Simulation summary

CaLa₄Te₅ (I4/m, no. 87), neutral nitrogen at an interstitial site, 30-atom cell / HSE12 / density of states within about 0.4 eV of the Fermi level 0.375 states/eV per atom
YCuIn5 (P4/mmm) / rMS-RPBEl / density of states within about 0.4 eV of the Fermi level 0.415 states/eV per atom
TaNb2MoC2 (P3m1), N substituting for C (next to 6 Nb), 1 in 8 / hybrid DFT (HSE06) / density of states within about 0.4 eV of the Fermi level 0.306 states/eV per atom
Y₄ZnGa₃ (Pmm2, no. 25), tin dopant on a gallium site (site 3 of 3), 1 in 12 / vdW-DF2 / density of states within about 0.4 eV of the Fermi level 0.981 states/eV per atom
Pd2Cu7Sn3 (Imm2) / hybrid DFT (HSE06) / density of states within about 0.4 eV of the Fermi level 0.245 states/eV per atom
Y₃Ir₂NiAl₃ (P31m, no. 157), neutral iridium vacancy, 27-atom cell / MS-B86bl / density of states within about 0.4 eV of the Fermi level 0.638 states/eV per atom
infinite-layer CaCuO₂, chlorine dopant on an oxygen site, 1 in 16 / TM / density of states within about 0.4 eV of the Fermi level 0.166 states/eV per atom
B11 TiAu (P4/nmm, no. 129), silver dopant on a gold site, 1 in 16 / r2SCAN+SOC / density of states within about 0.4 eV of the Fermi level 0.537 states/eV per atom
Ti₂C (dititanium carbide) (I4₁/amd, no. 141), iron dopant on a titanium site, 1 in 16 / MVS / density of states within about 0.4 eV of the Fermi level 0.506 states/eV per atom / spin polarisation near the Fermi level 9.83 % / net spin moment of the cell 4.096 μB / largest spin moment on one atom 2.642 μB
Ca₂Ni₄PAs₃ (P4̄m2, no. 115), sulfur dopant on a phosphorus site, 1 in 4 / DFT (LDA) / density of states within about 0.4 eV of the Fermi level 0.585 states/eV per atom
HfZr₃N₄ (P4/mmm, no. 123), oxygen dopant on a nitrogen site (next to 6 Zr), 1 in 16 / DFT (r2SCAN) / density of states within about 0.4 eV of the Fermi level 0.334 states/eV per atom
ZrCu₄Al (F4̄3m, no. 216) / hybrid DFT (HSE06) / density of states within about 0.4 eV of the Fermi level 0.467 states/eV per atom